Compound & Space group & Case & Functional & Remark & net magnetic moment μ [μB/atom] \\
\hline
RhCo & P-6m2 & (11-20) surface, 5.2 Å film & DFT-LDA & - & 1.34 \\
CrAs & Pnma & (100) surface, 8.4 Å film & r²SCAN & doubtful: the cells may differ in a second way, such as a distortion that only some of them made, so their differences needn't come from the stated change & 1.51 \\
CoCu3 & Cmcm, orthorhombic & - & GGA-PBEsol & - & 0.39 \\
MnBi & P63/mmc & (10-10) surface, 14.9 Å film & GGA-PBE & - & 1.79 \\
nickel (Ni) & Fm-3m, cubic & (1 1 1) surface plane, 17.8 Å thick & GGA-PBE & doubtful & 0.59 \\
TiVMnCo & P4mm & - & GGA-PBE & - & 0.22 \\
1T-vanadium(IV) telluride & P-3m1, trigonal & - & optB86b-vdW & - & 0.20 \\
L10 GaMn(1 1 0) surface & P4/mmm, tetragonal & 15.3 Å thick & GGA-PBEsol & - & 1.38 \\